With DFT (r2SCAN), we obtain for Sr2Cu(PO4)2 (C2/m) a C44 of 15.2 GPa, a C55 of 32.5 GPa, a C66 of 23.8 GPa, a C15 of 0.1 GPa, a C25 of 6.5 GPa and a C35 of -5.7 GPa. Calculations on triclinic Pd$_{2}$CuZn$_{9}$ (No. 2) with DFT (r2SCAN) yield a V/N of 13.8 Å^3/atom. With DFT (r2SCAN), we obtain for SrFe2Al10 (Cmcm) a g(E$_{F}$) of 0.31 per eV per atom. With r2SCAN+rVV10, we obtain for orthorhombic RbTlTe (No. 62) a heat of formation of -0.80 eV per atom. Calculations on orthorhombic SrCu$_{2}$GaAl$_{2}$ (No. 63) with DFT (r2SCAN) yield a worst-axis ρ$_{0λ}$ of 86.7 ×10⁻¹⁶ Ω m². With r2SCAN+rVV10, we obtain for trigonal Rb$_{3}$Li$_{2}$NpCl$_{9}$ (No. 164) an electron effective mass in the ab plane of 5.5 m₀ and an effective mass of electrons along the crystallographic c axis of 30 m₀. Calculations on Y3HfBi5 (P63/mcm) with r2SCAN+rVV10 yield a R at λ = 450 nm of 53 %, a R at λ = 550 nm of 58 %, a R at λ = 633 nm of 53 % and a R at λ = 650 nm of 52 %. With r2SCAN+U, we obtain for rutile FeF$_{2}$ a closest Fe–F contact distance of 2.00 Å. With DFT (r2SCAN), we obtain for monoclinic Cu$_{3}$Al$_{2}$(SeO$_{3}$)$_{6}$ (No. 14) a splitting between the top valence band and the next same-spin band of 0.18 eV. Calculations on iridium-193 Mössbauer spectra of tetragonal LaIr$_{4}$Ge$_{6}$ (No. 121) with DFT (r2SCAN) yield an Ir Mössbauer isomer shift with respect to iridium metal of -0.29 mm/s. With hybrid DFT (HSE06), we obtain for monoclinic Na$_{2}$Ca$_{3}$PbO$_{6}$ (No. 12) a theoretical min. direct gap of 3.21 eV, a theoretical E$_{g}$ (with SOC) of 3.14 eV and a theoretical direct band gap with SOC of 3.22 eV. Calculations on hexagonal Ca$_{5}$As$_{3}$H (No. 193) with DFT (r2SCAN) yield a m* of holes parallel to the (001) plane of 0.33 m₀ and a hole effective mass along [001] of 0.16 m₀. With r2SCAN+U, we obtain for monoclinic MgCrSi$_{2}$O$_{6}$ (No. 15) a mean Bader charge on magnesium atoms of 1.78 e, a mean Bader charge on chromium atoms of 1.52 e, a mean Bader charge on silicon atoms of 3.32 e and a mean Bader charge on oxygen atoms of -1.65 e. With r2SCAN+U, we obtain for monoclinic AgMn$_{3}$O$_{8}$ (No. 12) an Ag 4d orbital occupancy per atom of 9.4, a normalized first moment of the occupied Ag 4d projected density of states about E$_{F}$ of -3.13 eV, a Mn 3d orbital occupancy per atom of 4.8, a normalized first moment of the occupied Mn 3d projected density of states about E$_{F}$ of -4.96 eV, an O 2p orbital occupancy per atom of 4.8 and a normalized first moment of the occupied O 2p projected density of states about E$_{F}$ of -3.95 eV. Calculations on triclinic Mn$_{2}$IrS$_{6}$ (No. 2) with r2SCAN+rVV10 yield a cohesive energy per atom with spin-orbit coupling (SOC) of 4.21 eV per atom. With r2SCAN+rVV10, we obtain for monoclinic Na$_{3}$YSc$_{2}$Te$_{6}$ (No. 12) an electron band mass of 0.62 m₀.